Simulation summary

Calculations on the reaction Cl2* → 2 Cl* on Si-terminated NbSi2(10-12) with harmonic transition-state theory on rev-vdW-DF2 (remark: this method missed its lab check on barriers; no saddle, as the path falls straight to the products; a reactant or product has no intact minimum) yield a base-10 logarithm of the per-site reverse rate constant in s⁻¹ at 300 °C and unit coverages of -20.8.
Calculations on ethylenediamine-assisted hydrolysis of the Ge–Si bond in GeH2(SiH3)-SiH3 (SiGe cluster model) in aqueous solution (extra explicit H2O: 3, etchant: 1 mol/L, pathway: direct, no adduct) with LC-ωPBE-D3(BJ)/SMD//B3LYP-D4 (remark: this method missed its lab check; rough, as its top isn't a saddle; ωB97M-V's barriers for Ge and SiGe are far above those from measured etch rates) yield a Gibbs free energy barrier at 25 °C (largest rise from the reactants or any preceding minimum) of 151.1 kJ mol⁻¹ and a log10 of the Eyring rate constant per bond (s⁻¹) at 25 °C and 1 M etchant of -13.7.
With ωB97X-D3(BJ), we obtain for gaseous TaF2(OH) (name: difluoro(hydroxo)tantalum) a Ta Hirshfeld charge of 0.54 e, a Hirshfeld charge per F atom of -0.22 e and a charge on the hydroxy group from Hirshfeld population analysis of -0.10 e.
Calculations on the reaction [C6H6N]* + MoOF4 → F* + [C6H6N]MoOF3 at a full inhibitor layer of aniline (bound by aniline + OH* → C6H6N* + H2O; 4.5 per nm²) on amorphous Al2O3 surface with an OH density of 7.2 nm⁻² (in-plane cell area 1.11 nm²) with rev-vdW-DF2//r2SCAN+rVV10 (remark: not checked against measurements; from a constrained structure, not a true saddle; one patch of a glass that a learned potential made; the slab has a lower form; the top may be a constrained point on the way into the layer) yield a transition-state level, with the zero of energy at the separated reactants of 0.56 eV.
With transition-state theory with Eckart tunneling on PBE0-D3(BJ)//ωB97X-D3(BJ), we obtain for gas-phase abstraction from MoCl5 by atomic hydrogen to form MoCl4 and HCl (remark: not checked against measurements) a log10 k_HPL at 100 °C (k in cm³/molecule/s) of -9.8, a log10 k_HPL at 200 °C (k in cm³/molecule/s) of -9.9, a log10 k_HPL at 300 °C (k in cm³/molecule/s) of -9.9 and a log10 k_HPL at 400 °C (k in cm³/molecule/s) of -9.9.
With HSE06 + Boltzmann transport with a constant relaxation time, we obtain for MgAg2In (Fm-3m) (r2SCAN structure) (remark: the same calculation in r2SCAN missed its lab check on Hall coefficients for a constant mean free path; the lattice has imaginary phonons at 295 K in one or more functionals) a weak-field ordinary Hall coefficient at 295 K of 1.55 ×10⁻¹⁰ m³/C.
Calculations on an O atom (neighbours Ga at 1.82 Å (which has 4 O), Zn at 1.90 Å (4 O), Zn at 2.05 Å (4 O); 2.6 Å from the defect) at interstitial H (charge -1; as H on metal; nearest metals In at 1.8 Å, In at 1.9 Å, Ga at 3.1 Å, Ga at 3.2 Å and Zn at 3.4 Å) in InGaZnO4 with an amorphous structure with HSE06 on r2SCAN geometries (remark: such values missed their lab check; a learned potential made the glass; usually not the lowest form at this charge; includes a lasting rearrangement of the glass) yield a C_Q (e²qQ/h) of ¹⁷O of -4.12 MHz and an EFG tensor asymmetry of 0.72.
Calculations on an O atom (in C6H5CoO; bonded to C, and to 2 Mo of the surface) of the adsorbed product of the step CoCp(CO)2 → Co(C5H5)(CO)* + CO* on clean (110) surface of molybdenum (areal coverage of 0.89 per square nanometer) with r2SCAN+rVV10 (remark: the product may have lower forms) yield a bond length d(O-C) of 1.35 Å, a shortest O–Mo_surf bond distance of 2.16 Å, an O-Mo bond length to surface (max) of 2.35 Å and a height relative to the topmost heavy atom of the surface before adsorption of 1.8 Å.
Calculations on an In atom (neighbours O at 2.02, 2.06, 2.07 and 2.09 Å; nearest metal Zn at 3.16 Å; 2.63 Å from the defect) at an O vacancy (charge +1; the missing O was bonded to 2 In and 2 Zn; nearest metals In at 1.8 Å, Zn at 2.3 Å, Zn at 2.6 Å, In at 2.6 Å and Zn at 3.3 Å) in amorphous In-Zn oxide (In:Zn = 2:1) with LAK on r2SCAN geometries (remark: a learned potential made the glass; it may ionize in a larger cell; this form is never the stable one in HSE06) yield an atomic s spin population ρs in the PAW sphere of -0.001 electrons, a p spin population ρp inside the atom's PAW sphere of -0.003 electrons and a d spin density integrated over the atom's PAW sphere of 0.000 electrons.
With HSE06 (relaxed in HSE06) + transition-state theory with r2SCAN prefactors, we obtain for H interstitial in amorphous In-Ga-Zn-O (In:Ga:Zn = 3:2:1) (number of atoms: 174, sample index: 1) (remark: a learned potential made the glass; the activation energy is too high, to judge by measurements) a log D (base 10, D in cm²/s) for the +1 charge state at 100 °C of -18.0, a log D (base 10, D in cm²/s) for the +1 charge state at 200 °C of -14.5, a log D (base 10, D in cm²/s) for the +1 charge state at 300 °C of -12.1 and a log D (base 10, D in cm²/s) for the +1 charge state at 400 °C of -10.5.
With r2SCAN+rVV10, we obtain for Si-doped Pbcn HfO2 (6.25 cat.% Si) (film constrained in plane to the (001) net of the polar phase, biaxially strained by -3%, own lowest-energy orientation, alloy modeled by one Hf30Si2O64 SQS) (remark: not checked against measurements) a smallest pseudocubic lattice constant of 4.838 Å, an intermediate pseudocubic lattice constant of 5.112 Å and a length of the longest pseudocubic cell edge of 5.661 Å.
Calculations on the gas-phase dissociative ionization e⁻ + GaMe(NH2)2 → GaMe(NH2) + NH2⁺ + 2 e⁻ with r2SCAN-D4//ωB97X-D3(BJ) (remark: not checked against measurements) yield a 0 K thermochemical threshold energy of 14.73 eV.
With r2SCAN+rVV10, we obtain for a surface Si atom (bonded to O and 3 N; 2.1 Å below the surface's top heavy atom) of amorphous Si2N2O with 1.7 NH2, 3.4 OH and 3.4 NH per nm² (remark: one small patch, and a learned potential made the glass; the surface is metastable, as it has a lower form) a bond length d(Si-O) of 1.63 Å, a smallest bonded Si–N distance of 1.70 Å and a max. Si-N bond distance of 1.77 Å.
Calculations on bulk solid Hf(BH4)4 (molecular crystal, P-43m, Z = 1 per primitive cell, hypothetical packing taken from the Zr analogue) with r2SCAN+rVV10//rev-vdW-DF2 (remark: the same calculation in rev-vdW-DF2 missed its lab check on differences between like compounds; melting and decomposition are ignored; the crystal has an imaginary mode) yield a decimal logarithm of the saturated vapour pressure in Pa at -25 °C of 2.5, a decimal logarithm of the saturated vapour pressure in Pa at 25 °C of 4.3, a decimal logarithm of the saturated vapour pressure in Pa at 75 °C of 5.5 and an equilibrium sublimation temperature at p = 1 Torr of 239 K.
Calculations on an F atom (bonded to N; one of 3 alike) of intact adsorbed NF3 on Ir(111), with a quarter layer of O in fcc hollows (2×2) (coverage 0.98 per nm²) with r2SCAN+rVV10 (remark: at best metastable, as a reacted form is lower) yield a bond length d(F-N) of 1.39 Å and a height relative to the topmost heavy atom of the surface before adsorption of 1.6 Å.
With optB88-vdW//rev-vdW-DF2, we obtain for SiH3CH3 adsorbed on Si-terminated tetragonal MoSi2(112) (remark: the same calculation in rev-vdW-DF2 missed its lab check) an adsorption energy E_ads (negative = bound) of -0.38 eV and an E_form (ref. CH4(g), SiH4(g), H2(g)) of -0.13 eV.
Calculations on the isolated neutral O–Fe diatomic system (lowest-energy spin-unrestricted solution found) with scalar-relativistic r2SCAN yield a number of spin-up minus spin-down electrons with the atoms 0.125 Å apart of 2, a number of spin-up minus spin-down electrons with the atoms 0.15 Å apart of 2, a number of spin-up minus spin-down electrons with the atoms 0.2 Å apart of 2, a number of spin-up minus spin-down electrons with the atoms 0.25 Å apart of 2, a number of spin-up minus spin-down electrons with the atoms 0.3 Å apart of 2 and a number of spin-up minus spin-down electrons with the atoms 0.35 Å apart of 2.
With r2SCAN+rVV10, we obtain for the tetragonal (P42/nmc) phase of HfO2 doped with Fe on 18.8% of cation sites, with 4.69% of the O sites vacant for charge compensation (zero pressure, one Hf26Fe6O61 SQS) (remark: the tetragonal cell is distorted, and is tetragonal only on average) an effective coordination number of iron of 4.8, an average length of bonds to Fe of 1.979 Å, an effective coordination number of hafnium of 6.7, an average length of bonds to Hf of 2.129 Å, an effective coordination number of oxygen of 3.3 and an average length of bonds to O of 2.102 Å.
With scalar-relativistic CCSD(T), we obtain for the isolated neutral C–S diatomic system (lowest-energy state found, with respect to the isolated atoms) (remark: not checked against measurements; the basis may hold a barely bound electron too tightly) an E_int at R = 0.15 Å of 3815.7 eV.
With r2SCAN, we obtain for a Ga atom (neighbours O at 1.85, 1.85, 1.89 and 1.89 Å; nearest metal Ga at 2.98 Å; 2.15 Å from the defect) at an O vacancy (charge +2; the missing O was bonded to 1 In and 2 Ga; nearest metals Ga at 1.7 Å, Ga at 2.1 Å, In at 2.8 Å, Zn at 3.0 Å and Ga at 3.4 Å) in amorphous multicomponent oxide with In, Ga and Zn cations in a mole ratio of 1:4:1 (remark: such values missed their lab check; a learned potential made the glass; the sign means little, as η is near 1) a NQCC C_Q for Ga-71 of 22.3 MHz and an EFG tensor asymmetry of 0.93.
With r2SCAN+rVV10, we obtain for polar orthorhombic (Pca21) HfO2 with Al on 6.25% of the cation sites and compensating vacancies on 1.56% of the O sites (film constrained in plane to the (111) net of the polar phase, biaxially strained by 0%, own lowest-energy orientation, alloy modeled by one Hf30Al2O63 SQS) an effective coordination number of aluminum of 5.0, an average length of bonds to Al of 1.901 Å, an effective coordination number of hafnium of 6.6, an average length of bonds to Hf of 2.122 Å, an effective coordination number of oxygen of 3.3 and an average length of bonds to O of 2.106 Å.
Calculations on CO adsorbate on the clean (111) surface of aluminum (not dissociated, surface concentration 0.91E14 cm-2) with RPA@PBEsol//r2SCAN+rVV10 (remark: not checked against measurements) yield an adsorption energy (negative if bound) of 0.04 eV.
With PBEsol on r2SCAN+rVV10 geometries, we obtain for Mg in place of Hf at the 180° domain wall on (010) in polar orthorhombic (Pca21) Hf0.5Zr0.5O2 (with the tetragonal pattern kept and the polar layers in register, cations ordered in planes that alternate along c, charge -2, defect at (0, 0, 0) of the non-polar parent's cell, one defect per 53 Å² of wall) (remark: not checked against measurements; uncorrected for its images' field, which can attract the wall) an unsigned energy difference of the defect between the two domains of 0.000 eV.
Calculations on Sn on Si's site in beta-Si3N4 (P63/m) (charge -1, spin 1/2, about Cs symmetry, nucleus: Si with 4 N at 1.68 to 1.76 Å, 3.07 Å from the atom with the most spin, mean of 2 alike) with r2SCAN on HSE06 geometries (remark: this charge is never the stable one) yield a N↑ − N↓ in the atom's Voronoi cell of 0.003 electrons.
With transition-state theory on HSE06-D3(BJ)//r2SCAN+rVV10, we obtain for H2 adsorbed on amorphous SiO2 at 4.1 OH per nm² with surface O-MoOF3* formed via O-H* + MoOF4 → O-MoOF3* + HF (in-plane cell area 1.45 nm², pressure of the gas 10 Pa) (remark: not checked against measurements; one patch of a glass that a learned potential made; the slab has a lower form) a lg θeq for molecular adsorption at 250 °C, with no reactions considered of -6.7.
Calculations on 4H hexagonal SrZrO3 (stress-free, space group P31c) with r2SCAN+rVV10 (remark: not checked against measurements; the 4H hexagonal cell's phonons weren't tested) yield a smallest unit cell dimension of 5.882 Å, a length of the second-longest cell vector of 5.882 Å, a largest lattice constant of 10.087 Å, a volume per formula unit of 75.55 Å3 and a maximum atomic displacement from ideal positions of 0.99 Å.
Calculations on missing O atom with 2 H atoms added, near the boundary of amorphous Al2O3 on amorphous InGaZnO4 (0.4 Å from interface 2 on the amorphous Al2O3 side) with r2SCAN (remark: one site in one model; one charge is only metastable; the passivant doesn't stay bonded at the defect; includes a wider rearrangement of the stack; an unsure charge correction; the same calculation in HSE06 missed its lab check) yield a (+4/+2) charge transition level above the a-InGaZnO4 VBM of 1.92 eV.
Calculations on the gas-phase dissociation GaF2(NH2) → GaF2 + NH2 with B2GP-PLYP-D3(BJ)//ωB97X-D3(BJ) (remark: not checked against measurements) yield an energy required to break the bond at T = 0 K of 3.72 eV.
Calculations on the band of the Sn-F stretch of F bonded to Sn (6 modes per cell) on fluorinated rutile SnO2(110), with 4.7 terminal F and 4.7 bridging F per nm² (1.3 nm² per periodic cell) with PBEsol yield an average length of the stretching bonds of 1.910 Å.
Calculations on SiF4/AlN(10-10), clean surface (not dissociated, surface concentration 1.08E14 cm-2) with r2SCAN+rVV10 (remark: at best metastable, as a reacted form is lower in r2SCAN+rVV10) yield an adsorbate net charge from Bader analysis of -0.10 e and an adsorption-induced vacuum level shift of -0.63 eV.
Calculations on the (110) facet of CoAl, Al/Co-terminated, with adsorbed N(CH3)2 (slab cell with a surface area of 0.91 nm²) with r2SCAN+rVV10//rev-vdW-DF2 (remark: not checked against measurements; the surface itself rearranges; at best metastable in rev-vdW-DF2; a forced packing, past saturation; lies above a mixture of thinner and denser layers in rev-vdW-DF2; the energy of spin polarization is rev-vdW-DF2's; the slab's lower magnetic state isn't used) yield an average formation energy per adsorbate at a coverage of 7.7 nm⁻², relative to gas-phase CH4, NH3 and H2 of 3.36 eV.
Calculations on Ta((CH3)3CN)(N(CH3)2)3 adsorbed on Si-terminated TaSi2(10-12) with r2SCAN+rVV10//rev-vdW-DF2 (remark: the same calculation in rev-vdW-DF2 missed its lab check on binding energies) yield a ΔG_ads (harmonic approximation, 200 °C, 10 Pa) of -0.71 eV, a ΔG_ads (harmonic approximation, 300 °C, 10 Pa) of -0.34 eV and a ΔG_ads (harmonic approximation, 400 °C, 10 Pa) of 0.02 eV.